DFT results

Within r2SCAN on r2SCAN+rVV10 geometries, reacted trisilylamine (split into H7NSi3 (on Ni and Si), H (on Si) and H (on Ni)) on clean (010) face of orthorhombic NiSi (Pnma, shortest axis b) (coverage = 0.89/nm2) (remark: the thin slab distorts; the surface is metastable, as it has a lower form; other products may be lower) is found to have a work function with the adsorbate of 4.37 eV.
Within r2SCAN on r2SCAN+rVV10 geometries, adsorbed atomic F on clean Ir(111) surface (coverage = 0.98/nm2) is found to have a work function with the adsorbate of 5.92 eV.